Relaxed structures from a DFT study of these cases:
- a 2-atom Fe cluster on bare Si(100), with buckled dimers (p(2×2))
- a single Fe adatom on bare Si(100), with buckled dimers (p(2×2))
- a 3-atom Fe cluster on bare Si(100), with buckled dimers (p(2×2))
- a 4-atom Fe cluster on bare Si(100), with buckled dimers (p(2×2))
- a 5-atom Fe cluster on bare Si(100), with buckled dimers (p(2×2))
- a 6-atom Fe cluster on bare Si(100), with buckled dimers (p(2×2))

They can include metastable forms and reference structures, such as a clean host or a free molecule. Learned potentials proposed many of the starting structures, and made any amorphous part.

A slab (Fe4H16Si56, net moment 8 μB), relaxed in rev-vdW-DF2 with the first 32 atoms held:
76
Lattice="10.8715 0 0 0 10.8715 0 0 0 27.7" pbc="T T F"
H 0.814 0.798 2.007
H 6.227 0.815 2
H 1.92 1.904 2.007
H 7.338 1.927 2
H 3.515 3.532 2.007
H 8.969 3.509 2
H 4.622 4.638 2.007
H 10.08 4.621 2
H 6.25 6.233 2.007
H 0.791 6.251 2
H 7.356 7.34 2.007
H 1.903 7.362 2
H 3.533 8.945 2
H 8.951 8.968 2.007
H 4.644 10.056 2
H 10.057 10.074 2.007
Si 0 0 2.928
Si 5.436 0 2.928
Si 2.718 2.718 2.928
Si 8.154 2.718 2.928
Si 0 5.436 2.928
Si 5.436 5.436 2.928
Si 2.718 8.154 2.928
Si 8.154 8.154 2.928
Si 4.077 1.359 4.287
Si 9.513 1.359 4.287
Si 1.359 4.077 4.287
Si 6.795 4.077 4.287
Si 4.077 6.795 4.287
Si 9.513 6.795 4.287
Si 1.359 9.513 4.287
Si 6.795 9.513 4.287
Si 5.455 2.688 5.633
Si 10.858 2.711 5.615
Si 2.676 5.494 5.626
Si 5.448 8.147 5.631
Si 8.142 0.022 5.656
Si 8.197 5.411 5.662
Si 2.757 10.817 5.674
Si 10.85 8.176 5.752
Si 4.083 4.111 6.848
Si 1.266 1.272 6.912
Si 6.825 6.806 6.949
Si 6.837 1.393 7.052
Si 9.631 4.098 7.067
Si 1.37 6.802 7.127
Si 4.126 9.425 7.092
Si 9.412 9.551 7.103
Si 2.54 2.872 8.038
Si 5.471 5.37 8.21
Si 5.347 0.053 8.424
Si 8.217 2.845 8.427
Si 2.804 8.055 8.538
Si 0.091 0.098 8.597
Si 0.047 5.441 8.556
Si 7.978 8.046 8.58
Si 3.852 1.556 9.341
Fe 8.792 10.185 9.257
Fe 7.207 1.124 9.495
Si 6.834 4.224 9.739
Si 1.43 3.943 9.799
Si 4.244 6.609 9.795
Si 1.537 9.568 9.838
Si 9.402 6.679 9.88
Si 0.716 1.768 10.435
Si 9.279 1.283 10.532
Si 6.357 7.441 10.488
Si 10.266 8.785 10.516
Si 6.769 9.748 10.554
Si 3.609 4.461 10.698
Fe 5.027 0.399 10.858
Si 5.342 2.772 10.921
Si 2.603 0.379 11.165
Si 7.803 5.713 11.402
Fe 7.077 1.028 11.798
Si 8.833 10.141 11.806

A slab (Fe5H16Si56, net moment 20 μB), relaxed in r2SCAN+rVV10 with the first 32 atoms held:
77
Lattice="10.8715 0 0 0 10.8715 0 0 0 27.7" pbc="T T F"
H 0.814 0.798 2.007
H 6.227 0.815 2
H 1.92 1.904 2.007
H 7.338 1.927 2
H 3.515 3.532 2.007
H 8.969 3.509 2
H 4.622 4.638 2.007
H 10.08 4.621 2
H 6.25 6.233 2.007
H 0.791 6.251 2
H 7.356 7.34 2.007
H 1.903 7.362 2
H 3.533 8.945 2
H 8.951 8.968 2.007
H 4.644 10.056 2
H 10.057 10.074 2.007
Si 0 0 2.928
Si 5.436 0 2.928
Si 2.718 2.718 2.928
Si 8.154 2.718 2.928
Si 0 5.436 2.928
Si 5.436 5.436 2.928
Si 2.718 8.154 2.928
Si 8.154 8.154 2.928
Si 4.077 1.359 4.287
Si 9.513 1.359 4.287
Si 1.359 4.077 4.287
Si 6.795 4.077 4.287
Si 4.077 6.795 4.287
Si 9.513 6.795 4.287
Si 1.359 9.513 4.287
Si 6.795 9.513 4.287
Si 8.162 0.019 5.636
Si 5.467 2.715 5.635
Si 5.409 8.156 5.633
Si 2.709 10.851 5.63
Si 10.83 2.747 5.656
Si 8.172 5.407 5.659
Si 2.698 5.468 5.659
Si 0.038 8.128 5.66
Si 1.328 1.344 6.921
Si 4.098 4.093 6.924
Si 6.769 6.773 6.932
Si 9.543 9.527 6.935
Si 6.867 1.416 7.036
Si 4.018 9.466 7.022
Si 9.507 4.083 7.124
Si 1.36 6.791 7.127
Si 5.431 0.007 8.237
Si 2.69 2.736 8.165
Si 8.162 8.141 8.181
Si 0.005 0.007 8.318
Si 5.425 5.442 8.315
Si 0.005 5.426 8.537
Si 8.166 2.721 8.57
Si 2.727 8.147 8.569
Si 4.082 1.468 9.539
Si 6.879 9.53 9.551
Si 1.493 3.985 9.714
Si 9.412 6.911 9.714
Si 9.611 1.283 9.837
Si 6.702 4.155 9.814
Si 1.306 9.628 9.831
Si 4.153 6.689 9.851
Fe 4.604 10.106 10.532
Si 4.917 3.165 11.032
Si 7.667 5.943 11.028
Si 5.925 7.803 11.036
Si 10.376 8.642 11.048
Si 8.555 10.394 11.05
Si 2.376 0.527 11.059
Si 0.512 2.268 11.08
Si 3.12 4.968 11.166
Fe 4.503 1.077 12.022
Fe 2.625 2.802 12.005
Fe 8.25 8.05 11.961
Fe 6.46 9.915 11.986

A slab (Fe5H16Si56, net moment 16 μB), relaxed in r2SCAN+rVV10 with the first 32 atoms held:
77
Lattice="10.8715 0 0 0 10.8715 0 0 0 27.7" pbc="T T F"
H 0.814 0.798 2.007
H 6.227 0.815 2
H 1.92 1.904 2.007
H 7.338 1.927 2
H 3.515 3.532 2.007
H 8.969 3.509 2
H 4.622 4.638 2.007
H 10.08 4.621 2
H 6.25 6.233 2.007
H 0.791 6.251 2
H 7.356 7.34 2.007
H 1.903 7.362 2
H 3.533 8.945 2
H 8.951 8.968 2.007
H 4.644 10.056 2
H 10.057 10.074 2.007
Si 0 0 2.928
Si 5.436 0 2.928
Si 2.718 2.718 2.928
Si 8.154 2.718 2.928
Si 0 5.436 2.928
Si 5.436 5.436 2.928
Si 2.718 8.154 2.928
Si 8.154 8.154 2.928
Si 4.077 1.359 4.287
Si 9.513 1.359 4.287
Si 1.359 4.077 4.287
Si 6.795 4.077 4.287
Si 4.077 6.795 4.287
Si 9.513 6.795 4.287
Si 1.359 9.513 4.287
Si 6.795 9.513 4.287
Si 2.712 0.02 5.631
Si 2.713 5.423 5.645
Si 0.001 8.137 5.64
Si 5.444 8.167 5.623
Si 8.122 0.03 5.656
Si 5.472 2.678 5.655
Si 10.839 2.748 5.655
Si 8.178 5.417 5.656
Si 4.079 4.032 6.936
Si 6.8 6.798 6.937
Si 9.482 9.502 6.924
Si 1.347 1.388 6.952
Si 1.303 6.727 7.035
Si 4.17 9.616 6.973
Si 6.828 1.387 7.129
Si 9.495 4.066 7.107
Si 10.796 0.032 8.23
Si 5.501 5.349 8.214
Si 2.771 8.195 8.153
Si 2.711 2.718 8.3
Si 8.175 8.136 8.29
Si 5.447 0.032 8.532
Si 8.15 2.746 8.589
Si 10.845 5.397 8.555
Si 4.186 6.694 9.566
Si 1.297 9.599 9.573
Si 3.948 1.391 9.812
Si 9.68 1.374 9.838
Si 1.379 3.927 9.804
Si 6.769 4.255 9.844
Si 9.356 6.777 9.806
Si 6.787 9.37 9.79
Fe 1.802 7.199 10.042
Fe 3.627 9.024 10.391
Si 8.872 10.165 10.53
Si 4.82 3.34 10.851
Si 2.213 0.392 11.108
Si 3.097 5.037 11.071
Si 5.876 7.599 11.087
Si 10.523 8.462 11.053
Si 0.517 2.227 11.284
Si 7.7 5.903 11.323
Fe 3.633 7.2 11.933
Fe 1.79 9.019 11.939
Fe 1.364 6.715 12.292

A slab (Fe5H16Si56, net moment 16 μB), relaxed in r2SCAN+rVV10 with the first 32 atoms held:
77
Lattice="10.8715 0 0 0 10.8715 0 0 0 27.7" pbc="T T F"
H 0.814 0.798 2.007
H 6.227 0.815 2
H 1.92 1.904 2.007
H 7.338 1.927 2
H 3.515 3.532 2.007
H 8.969 3.509 2
H 4.622 4.638 2.007
H 10.08 4.621 2
H 6.25 6.233 2.007
H 0.791 6.251 2
H 7.356 7.34 2.007
H 1.903 7.362 2
H 3.533 8.945 2
H 8.951 8.968 2.007
H 4.644 10.056 2
H 10.057 10.074 2.007
Si 0 0 2.928
Si 5.436 0 2.928
Si 2.718 2.718 2.928
Si 8.154 2.718 2.928
Si 0 5.436 2.928
Si 5.436 5.436 2.928
Si 2.718 8.154 2.928
Si 8.154 8.154 2.928
Si 4.077 1.359 4.287
Si 9.513 1.359 4.287
Si 1.359 4.077 4.287
Si 6.795 4.077 4.287
Si 4.077 6.795 4.287
Si 9.513 6.795 4.287
Si 1.359 9.513 4.287
Si 6.795 9.513 4.287
Si 0.004 2.729 5.643
Si 5.421 2.713 5.631
Si 8.159 5.446 5.644
Si 8.155 10.851 5.63
Si 2.69 5.463 5.657
Si 0.033 8.121 5.658
Si 5.404 8.193 5.655
Si 2.752 10.844 5.657
Si 1.397 1.369 6.934
Si 4.064 4.092 6.947
Si 6.802 6.841 6.935
Si 9.526 9.489 6.947
Si 6.688 1.246 6.973
Si 9.558 4.127 7.032
Si 1.38 6.809 7.118
Si 4.056 9.495 7.125
Si 8.093 2.658 8.149
Si 5.386 5.527 8.221
Si 0.075 10.831 8.219
Si 2.728 2.725 8.294
Si 8.155 8.169 8.303
Si 0.016 5.455 8.546
Si 2.726 8.149 8.586
Si 5.421 10.841 8.558
Si 9.629 1.261 9.604
Si 6.698 4.206 9.595
Si 4.029 1.467 9.801
Si 1.415 3.989 9.794
Si 4.227 6.764 9.829
Si 9.415 6.848 9.795
Si 6.892 9.443 9.825
Si 1.304 9.631 9.815
Fe 9.036 3.601 10.051
Fe 7.26 1.827 10.321
Si 3.332 4.851 10.881
Si 10.269 8.763 10.895
Si 2.16 0.624 10.996
Si 0.373 2.311 11.143
Si 5.049 3.19 11.112
Si 7.722 5.823 11.135
Si 6.038 7.625 11.114
Si 8.613 10.491 11.131
Fe 9.039 1.835 11.966
Fe 7.26 3.612 11.957
Fe 9.518 4.109 12.3

A slab (Fe5H16Si56, net moment 14 μB), relaxed in r2SCAN+rVV10 with the first 32 atoms held:
77
Lattice="10.8715 0 0 0 10.8715 0 0 0 27.7" pbc="T T F"
H 0.814 0.798 2.007
H 6.227 0.815 2
H 1.92 1.904 2.007
H 7.338 1.927 2
H 3.515 3.532 2.007
H 8.969 3.509 2
H 4.622 4.638 2.007
H 10.08 4.621 2
H 6.25 6.233 2.007
H 0.791 6.251 2
H 7.356 7.34 2.007
H 1.903 7.362 2
H 3.533 8.945 2
H 8.951 8.968 2.007
H 4.644 10.056 2
H 10.057 10.074 2.007
Si 0 0 2.928
Si 5.436 0 2.928
Si 2.718 2.718 2.928
Si 8.154 2.718 2.928
Si 0 5.436 2.928
Si 5.436 5.436 2.928
Si 2.718 8.154 2.928
Si 8.154 8.154 2.928
Si 4.077 1.359 4.287
Si 9.513 1.359 4.287
Si 1.359 4.077 4.287
Si 6.795 4.077 4.287
Si 4.077 6.795 4.287
Si 9.513 6.795 4.287
Si 1.359 9.513 4.287
Si 6.795 9.513 4.287
Si 8.172 0.008 5.627
Si 5.444 2.718 5.645
Si 8.166 5.406 5.644
Si 0.035 8.137 5.642
Si 5.421 8.143 5.633
Si 2.708 10.87 5.647
Si 10.847 2.743 5.657
Si 2.697 5.458 5.653
Si 6.784 6.765 6.941
Si 9.556 9.531 6.936
Si 1.34 1.37 6.97
Si 6.881 1.414 7.011
Si 4.062 4.083 6.959
Si 4.005 9.43 7.015
Si 9.502 4.085 7.096
Si 1.363 6.806 7.09
Si 8.23 8.093 8.187
Si 5.497 10.805 8.191
Si 0.019 0.003 8.315
Si 2.643 2.79 8.277
Si 5.419 5.426 8.291
Si 8.176 2.729 8.546
Si 10.783 5.536 8.471
Si 2.676 8.153 8.559
Si 4.157 1.322 9.517
Si 6.937 9.385 9.588
Si 9.577 1.244 9.823
Si 6.682 4.127 9.79
Si 1.255 4.178 9.799
Si 4.142 6.701 9.8
Si 9.485 7.011 9.831
Si 1.228 9.571 9.846
Fe 6.439 0.81 10.495
Fe 4.648 9.931 10.462
Fe 2.758 2.657 10.57
Si 7.59 6.035 10.845
Si 2.475 0.369 11.032
Si 0.533 2.267 10.957
Si 3.157 4.891 10.992
Si 5.041 2.99 11.099
Si 5.901 7.701 11.074
Si 8.641 10.322 11.1
Si 10.438 8.63 11.312
Fe 4.59 0.851 12.018
Fe 6.473 9.837 12.012

A slab (Fe5H16Si56, net moment 16 μB), relaxed in r2SCAN+rVV10 with the first 32 atoms held:
77
Lattice="10.8715 0 0 0 10.8715 0 0 0 27.7" pbc="T T F"
H 0.814 0.798 2.007
H 6.227 0.815 2
H 1.92 1.904 2.007
H 7.338 1.927 2
H 3.515 3.532 2.007
H 8.969 3.509 2
H 4.622 4.638 2.007
H 10.08 4.621 2
H 6.25 6.233 2.007
H 0.791 6.251 2
H 7.356 7.34 2.007
H 1.903 7.362 2
H 3.533 8.945 2
H 8.951 8.968 2.007
H 4.644 10.056 2
H 10.057 10.074 2.007
Si 0 0 2.928
Si 5.436 0 2.928
Si 2.718 2.718 2.928
Si 8.154 2.718 2.928
Si 0 5.436 2.928
Si 5.436 5.436 2.928
Si 2.718 8.154 2.928
Si 8.154 8.154 2.928
Si 4.077 1.359 4.287
Si 9.513 1.359 4.287
Si 1.359 4.077 4.287
Si 6.795 4.077 4.287
Si 4.077 6.795 4.287
Si 9.513 6.795 4.287
Si 1.359 9.513 4.287
Si 6.795 9.513 4.287
Si 0.002 2.73 5.637
Si 5.421 2.711 5.631
Si 8.158 5.447 5.636
Si 8.155 10.851 5.632
Si 2.692 5.461 5.655
Si 0.032 8.126 5.659
Si 5.404 8.192 5.651
Si 2.752 10.843 5.65
Si 1.393 1.365 6.926
Si 6.802 6.838 6.929
Si 6.696 1.254 6.98
Si 4.065 4.09 6.95
Si 9.556 4.131 7.021
Si 9.52 9.487 6.959
Si 1.385 6.813 7.117
Si 4.056 9.497 7.125
Si 8.101 2.67 8.162
Si 5.386 5.53 8.22
Si 0.067 10.843 8.224
Si 2.722 2.719 8.283
Si 8.14 8.169 8.306
Si 0.011 5.466 8.526
Si 2.741 8.138 8.59
Si 5.431 10.826 8.554
Si 9.588 1.28 9.581
Si 6.689 4.184 9.582
Si 4.021 1.454 9.787
Si 1.417 4.002 9.771
Si 9.397 6.84 9.795
Si 6.846 9.38 9.848
Si 1.29 9.617 9.814
Si 4.282 6.789 9.851
Fe 9.044 3.655 10.097
Fe 7.231 1.818 10.369
Si 3.332 4.872 10.843
Si 10.244 8.768 10.88
Si 2.138 0.628 10.961
Si 0.353 2.35 11.129
Si 5.011 3.194 11.077
Si 7.675 5.86 11.134
Si 8.586 10.491 11.078
Si 5.97 7.681 11.306
Fe 9.055 1.839 11.938
Fe 7.207 3.646 11.931
Fe 9.451 4.152 12.337

A slab (Fe5H16Si56, net moment 16 μB), relaxed in r2SCAN+rVV10 with the first 32 atoms held:
77
Lattice="10.8715 0 0 0 10.8715 0 0 0 27.7" pbc="T T F"
H 0.814 0.798 2.007
H 6.227 0.815 2
H 1.92 1.904 2.007
H 7.338 1.927 2
H 3.515 3.532 2.007
H 8.969 3.509 2
H 4.622 4.638 2.007
H 10.08 4.621 2
H 6.25 6.233 2.007
H 0.791 6.251 2
H 7.356 7.34 2.007
H 1.903 7.362 2
H 3.533 8.945 2
H 8.951 8.968 2.007
H 4.644 10.056 2
H 10.057 10.074 2.007
Si 0 0 2.928
Si 5.436 0 2.928
Si 2.718 2.718 2.928
Si 8.154 2.718 2.928
Si 0 5.436 2.928
Si 5.436 5.436 2.928
Si 2.718 8.154 2.928
Si 8.154 8.154 2.928
Si 4.077 1.359 4.287
Si 9.513 1.359 4.287
Si 1.359 4.077 4.287
Si 6.795 4.077 4.287
Si 4.077 6.795 4.287
Si 9.513 6.795 4.287
Si 1.359 9.513 4.287
Si 6.795 9.513 4.287
Si 2.727 0 5.637
Si 8.145 0 5.637
Si 5.469 2.694 5.646
Si 10.85 2.752 5.639
Si 0.022 8.12 5.639
Si 5.403 8.178 5.646
Si 8.164 5.421 5.65
Si 2.708 5.451 5.65
Si 1.362 1.388 6.928
Si 4.106 4.083 6.94
Si 6.766 6.789 6.94
Si 9.51 9.484 6.928
Si 6.806 1.332 7.062
Si 9.531 4.102 7.075
Si 1.341 6.77 7.075
Si 4.066 9.54 7.061
Si 0 0 8.225
Si 2.718 2.759 8.259
Si 5.436 5.436 8.289
Si 8.155 8.114 8.259
Si 8.236 2.644 8.419
Si 2.635 8.228 8.419
Si 5.436 0 8.471
Si 0 5.436 8.521
Si 4.037 1.444 9.733
Si 6.835 9.428 9.733
Si 9.696 1.35 9.764
Si 1.404 3.971 9.779
Si 9.468 6.901 9.779
Si 1.176 9.522 9.765
Si 6.948 3.912 9.875
Si 3.924 6.96 9.873
Si 1.971 0.705 10.512
Fe 5.436 5.436 10.496
Si 8.901 10.167 10.512
Si 4.987 3.137 11.065
Si 3.101 5.011 11.055
Si 7.77 5.862 11.055
Si 5.885 7.734 11.065
Si 0.439 2.323 11.225
Si 10.433 8.549 11.225
Fe 6.796 4.075 12.324
Fe 4.077 6.798 12.323
Fe 4.498 4.526 12.867
Fe 6.373 6.346 12.868

A slab (Fe5H16Si56, net moment 8 μB), relaxed in r2SCAN+rVV10 with the first 32 atoms held:
77
Lattice="10.8715 0 0 0 10.8715 0 0 0 27.7" pbc="T T F"
H 0.814 0.798 2.007
H 6.227 0.815 2
H 1.92 1.904 2.007
H 7.338 1.927 2
H 3.515 3.532 2.007
H 8.969 3.509 2
H 4.622 4.638 2.007
H 10.08 4.621 2
H 6.25 6.233 2.007
H 0.791 6.251 2
H 7.356 7.34 2.007
H 1.903 7.362 2
H 3.533 8.945 2
H 8.951 8.968 2.007
H 4.644 10.056 2
H 10.057 10.074 2.007
Si 0 0 2.928
Si 5.436 0 2.928
Si 2.718 2.718 2.928
Si 8.154 2.718 2.928
Si 0 5.436 2.928
Si 5.436 5.436 2.928
Si 2.718 8.154 2.928
Si 8.154 8.154 2.928
Si 4.077 1.359 4.287
Si 9.513 1.359 4.287
Si 1.359 4.077 4.287
Si 6.795 4.077 4.287
Si 4.077 6.795 4.287
Si 9.513 6.795 4.287
Si 1.359 9.513 4.287
Si 6.795 9.513 4.287
Si 5.465 2.734 5.62
Si 8.209 5.381 5.635
Si 0.007 8.097 5.63
Si 5.482 8.109 5.604
Si 2.779 10.81 5.642
Si 8.076 0.06 5.658
Si 0.061 2.676 5.693
Si 2.658 5.481 5.658
Si 4.014 4.064 6.918
Si 6.859 6.768 6.916
Si 9.499 9.554 6.882
Fe 4.073 1.404 6.972
Si 4.134 9.424 6.958
Fe 1.327 9.491 6.987
Si 6.714 1.348 7.126
Si 1.533 1.377 7.085
Si 9.519 4.031 7.056
Si 1.339 6.824 7.152
Si 5.406 5.447 8.172
Si 10.829 0.103 8.267
Si 8.106 8.147 8.32
Si 8.113 2.721 8.455
Si 10.801 5.418 8.479
Si 5.337 10.83 8.543
Si 2.704 8.272 8.567
Si 3.041 2.762 8.653
Fe 3.056 10.624 8.686
Fe 10.323 8.828 8.976
Fe 1.239 1.582 9.464
Si 6.634 4.093 9.676
Si 4.186 6.799 9.681
Si 9.582 1.494 9.848
Si 1.115 3.905 9.84
Si 6.745 9.383 9.768
Si 9.487 6.811 9.869
Si 1.29 9.93 10.029
Si 8.897 10.163 10.382
Si 3.436 1.098 10.497
Si 3.142 4.833 10.451
Si 7.354 6.199 10.47
Si 4.646 3.127 10.553
Si 5.764 7.75 11.229
Si 0.028 2.57 11.419
Si 10.44 8.636 11.38
Si 1.508 0.734 11.755

A slab (Fe5H16Si56, net moment 12 μB), relaxed in PBEsol with the first 32 atoms held:
77
Lattice="10.8715 0 0 0 10.8715 0 0 0 27.7" pbc="T T F"
H 0.814 0.798 2.007
H 6.227 0.815 2
H 1.92 1.904 2.007
H 7.338 1.927 2
H 3.515 3.532 2.007
H 8.969 3.509 2
H 4.622 4.638 2.007
H 10.08 4.621 2
H 6.25 6.233 2.007
H 0.791 6.251 2
H 7.356 7.34 2.007
H 1.903 7.362 2
H 3.533 8.945 2
H 8.951 8.968 2.007
H 4.644 10.056 2
H 10.057 10.074 2.007
Si 0 0 2.928
Si 5.436 0 2.928
Si 2.718 2.718 2.928
Si 8.154 2.718 2.928
Si 0 5.436 2.928
Si 5.436 5.436 2.928
Si 2.718 8.154 2.928
Si 8.154 8.154 2.928
Si 4.077 1.359 4.287
Si 9.513 1.359 4.287
Si 1.359 4.077 4.287
Si 6.795 4.077 4.287
Si 4.077 6.795 4.287
Si 9.513 6.795 4.287
Si 1.359 9.513 4.287
Si 6.795 9.513 4.287
Si 8.181 0.004 5.619
Si 5.447 2.723 5.637
Si 8.162 5.408 5.641
Si 2.7 5.455 5.648
Si 0.038 8.133 5.641
Si 5.414 8.149 5.631
Si 2.706 10.863 5.638
Si 10.845 2.749 5.663
Si 6.777 6.769 6.935
Si 9.558 9.525 6.936
Si 1.329 1.347 6.956
Si 6.896 1.424 6.98
Si 4.053 4.07 6.955
Si 4.004 9.442 7.013
Si 9.498 4.1 7.1
Si 1.369 6.802 7.082
Si 5.54 10.805 8.134
Si 8.225 8.086 8.195
Si 10.866 0.016 8.322
Si 2.643 2.748 8.254
Si 5.402 5.433 8.291
Si 8.165 2.734 8.534
Si 10.789 5.551 8.47
Si 2.648 8.18 8.546
Si 4.293 1.383 9.443
Si 6.886 9.407 9.522
Si 1.186 4.019 9.683
Si 9.563 1.276 9.828
Si 6.672 4.112 9.781
Si 4.13 6.769 9.781
Si 1.208 9.583 9.85
Si 9.566 7.069 9.856
Fe 4.64 9.893 10.204
Fe 6.579 0.933 10.341
Si 7.441 6.263 10.376
Fe 2.79 2.608 10.572
Si 3.244 4.77 10.639
Si 2.618 0.31 10.886
Si 0.573 2.182 11.034
Si 8.569 10.353 11.028
Si 5.798 7.774 11.12
Si 5.09 2.987 11.157
Si 10.409 8.72 11.376
Fe 4.714 0.794 11.795
Fe 6.394 9.936 11.806

A slab (Fe5H16Si56, net moment 10 μB), relaxed in rev-vdW-DF2 with the first 32 atoms held:
77
Lattice="10.8715 0 0 0 10.8715 0 0 0 27.7" pbc="T T F"
H 0.814 0.798 2.007
H 6.227 0.815 2
H 1.92 1.904 2.007
H 7.338 1.927 2
H 3.515 3.532 2.007
H 8.969 3.509 2
H 4.622 4.638 2.007
H 10.08 4.621 2
H 6.25 6.233 2.007
H 0.791 6.251 2
H 7.356 7.34 2.007
H 1.903 7.362 2
H 3.533 8.945 2
H 8.951 8.968 2.007
H 4.644 10.056 2
H 10.057 10.074 2.007
Si 0 0 2.928
Si 5.436 0 2.928
Si 2.718 2.718 2.928
Si 8.154 2.718 2.928
Si 0 5.436 2.928
Si 5.436 5.436 2.928
Si 2.718 8.154 2.928
Si 8.154 8.154 2.928
Si 4.077 1.359 4.287
Si 9.513 1.359 4.287
Si 1.359 4.077 4.287
Si 6.795 4.077 4.287
Si 4.077 6.795 4.287
Si 9.513 6.795 4.287
Si 1.359 9.513 4.287
Si 6.795 9.513 4.287
Si 8.169 0.014 5.631
Si 5.446 2.718 5.645
Si 0.034 8.14 5.648
Si 5.423 8.139 5.645
Si 10.849 2.744 5.672
Si 8.164 5.41 5.661
Si 2.695 5.453 5.671
Si 2.707 10.866 5.656
Si 9.548 9.53 6.948
Si 1.348 1.374 6.994
Si 6.858 1.403 7.016
Si 4.082 4.081 6.98
Si 6.787 6.769 6.98
Si 4 9.425 7.025
Si 9.501 4.083 7.121
Si 1.349 6.808 7.108
Si 8.234 8.102 8.236
Si 5.503 10.778 8.211
Si 0.012 0.007 8.339
Si 2.679 2.771 8.313
Si 5.404 5.441 8.337
Si 10.774 5.54 8.512
Si 8.13 2.742 8.552
Si 2.675 8.143 8.582
Si 4.287 1.363 9.546
Si 6.941 9.469 9.584
Si 1.447 4.274 9.749
Si 9.503 1.238 9.831
Si 6.674 4.149 9.84
Si 4.068 6.649 9.857
Si 9.493 7.025 9.896
Si 1.201 9.545 9.872
Fe 4.636 9.892 10.451
Fe 6.545 0.913 10.642
Si 0.549 2.302 10.729
Fe 2.743 2.574 10.686
Si 7.562 6.083 10.9
Si 2.554 0.298 10.987
Si 5.861 7.739 11.005
Si 5.071 2.994 11.199
Si 8.624 10.341 11.165
Si 3.151 4.917 11.336
Si 10.448 8.627 11.428
Fe 4.646 0.797 11.99
Fe 6.435 9.853 11.978

A slab (Fe5H16Si56, net moment 14 μB), relaxed in PBEsol with the first 32 atoms held:
77
Lattice="10.8715 0 0 0 10.8715 0 0 0 27.7" pbc="T T F"
H 0.814 0.798 2.007
H 6.227 0.815 2
H 1.92 1.904 2.007
H 7.338 1.927 2
H 3.515 3.532 2.007
H 8.969 3.509 2
H 4.622 4.638 2.007
H 10.08 4.621 2
H 6.25 6.233 2.007
H 0.791 6.251 2
H 7.356 7.34 2.007
H 1.903 7.362 2
H 3.533 8.945 2
H 8.951 8.968 2.007
H 4.644 10.056 2
H 10.057 10.074 2.007
Si 0 0 2.928
Si 5.436 0 2.928
Si 2.718 2.718 2.928
Si 8.154 2.718 2.928
Si 0 5.436 2.928
Si 5.436 5.436 2.928
Si 2.718 8.154 2.928
Si 8.154 8.154 2.928
Si 4.077 1.359 4.287
Si 9.513 1.359 4.287
Si 1.359 4.077 4.287
Si 6.795 4.077 4.287
Si 4.077 6.795 4.287
Si 9.513 6.795 4.287
Si 1.359 9.513 4.287
Si 6.795 9.513 4.287
Si 2.726 0.005 5.636
Si 5.467 2.692 5.641
Si 10.852 2.754 5.638
Si 8.168 5.422 5.643
Si 2.704 5.45 5.643
Si 0.02 8.118 5.638
Si 5.405 8.18 5.641
Si 8.146 10.867 5.636
Si 1.366 1.395 6.936
Si 4.101 4.083 6.927
Si 6.771 6.789 6.927
Si 9.506 9.477 6.935
Si 6.804 1.328 7.051
Si 9.537 4.11 7.068
Si 1.335 6.762 7.068
Si 4.068 9.544 7.051
Si 0 0 8.221
Si 2.73 2.766 8.264
Si 5.436 5.436 8.256
Si 8.142 8.106 8.264
Si 8.235 2.647 8.387
Si 2.637 8.225 8.387
Si 5.436 0 8.461
Si 0 5.436 8.531
Si 9.695 1.366 9.743
Si 4.056 1.453 9.729
Si 6.816 9.419 9.729
Si 1.177 9.505 9.743
Si 6.94 3.915 9.819
Si 1.405 3.968 9.783
Si 9.467 6.904 9.783
Si 3.932 6.957 9.818
Si 1.954 0.721 10.431
Fe 5.436 5.436 10.449
Si 8.918 10.151 10.431
Si 5.003 3.159 11.046
Si 3.137 5.015 11.013
Si 7.735 5.858 11.013
Si 5.87 7.712 11.045
Si 0.44 2.313 11.221
Si 10.432 8.559 11.221
Fe 6.79 4.091 12.257
Fe 4.082 6.781 12.257
Fe 4.542 4.579 12.821
Fe 6.329 6.293 12.821

A slab (Fe5H16Si56, net moment 14 μB), relaxed in rev-vdW-DF2 with the first 32 atoms held:
77
Lattice="10.8715 0 0 0 10.8715 0 0 0 27.7" pbc="T T F"
H 0.814 0.798 2.007
H 6.227 0.815 2
H 1.92 1.904 2.007
H 7.338 1.927 2
H 3.515 3.532 2.007
H 8.969 3.509 2
H 4.622 4.638 2.007
H 10.08 4.621 2
H 6.25 6.233 2.007
H 0.791 6.251 2
H 7.356 7.34 2.007
H 1.903 7.362 2
H 3.533 8.945 2
H 8.951 8.968 2.007
H 4.644 10.056 2
H 10.057 10.074 2.007
Si 0 0 2.928
Si 5.436 0 2.928
Si 2.718 2.718 2.928
Si 8.154 2.718 2.928
Si 0 5.436 2.928
Si 5.436 5.436 2.928
Si 2.718 8.154 2.928
Si 8.154 8.154 2.928
Si 4.077 1.359 4.287
Si 9.513 1.359 4.287
Si 1.359 4.077 4.287
Si 6.795 4.077 4.287
Si 4.077 6.795 4.287
Si 9.513 6.795 4.287
Si 1.359 9.513 4.287
Si 6.795 9.513 4.287
Si 2.727 0.005 5.649
Si 8.145 10.867 5.649
Si 5.463 2.696 5.656
Si 10.854 2.753 5.651
Si 2.706 5.448 5.658
Si 8.166 5.424 5.658
Si 0.018 8.119 5.651
Si 5.409 8.176 5.656
Si 1.366 1.393 6.959
Si 4.101 4.084 6.96
Si 6.771 6.788 6.961
Si 9.506 9.48 6.959
Si 6.802 1.331 7.074
Si 9.536 4.108 7.09
Si 1.336 6.764 7.09
Si 4.07 9.541 7.074
Si 0 0 8.256
Si 2.727 2.766 8.303
Si 5.436 5.436 8.303
Si 8.146 8.107 8.303
Si 8.23 2.65 8.425
Si 2.642 8.222 8.425
Si 5.436 0 8.498
Si 0 5.436 8.563
Si 9.687 1.36 9.79
Si 4.053 1.45 9.781
Si 1.403 3.971 9.833
Si 9.469 6.902 9.834
Si 6.819 9.422 9.781
Si 1.185 9.512 9.79
Si 6.943 3.913 9.874
Si 3.929 6.958 9.873
Fe 5.436 5.436 10.515
Si 1.968 0.709 10.55
Si 8.904 10.162 10.55
Si 5.019 3.139 11.12
Si 3.116 5.032 11.088
Si 7.755 5.84 11.088
Si 5.853 7.733 11.12
Si 0.419 2.325 11.294
Si 10.453 8.547 11.294
Fe 6.799 4.077 12.364
Fe 4.073 6.796 12.364
Fe 4.528 4.563 12.91
Fe 6.343 6.309 12.911
